Calculations on a two-dimensional structure of CrInS₃ (Cmc2₁) (1 layer) with HSE12s yield an ionization energy of 6.97 eV.